When Ti5Cu3 (P4/mmm) is calculated with r2SCAN meta-GGA, the e-ph resistivity at 300 K (I ∥ ab) is 38.58 μΩ cm, the c-axis ρ_e-ph at 300 K is 49.09 μΩ cm, the total EPC strength λ is 0.530 and the electron MFP at 300 K is 4.752 nm. We ran GGA-PBEsol on hexagonal YCd2 (P6/mmm) and found that its basal-plane ρλ is 14.94 10⁻¹⁶ Ω m² and its c-axis resistivity scaling figure of merit (ρ_0λ) is 7.458 10⁻¹⁶ Ω m². We ran r2SCAN+rVV10 on monoclinic ordered WSe0.25Te1.75 (Cm) and found that its ρ is 9.418 g cm⁻³, its average nearest-neighbour interatomic distance is 2.675 Å, its cell length a is 28.91 Å, its b lattice parameter is 3.507 Å, its unit-cell edge length c is 6.073 Å and its lattice parameter β (conventional cell) is 102.1 degrees. When tetragonal In5AlN6 (P-4m2) is calculated with GGA-PBEsol, the atomic volume is 14.5 Å³ per atom.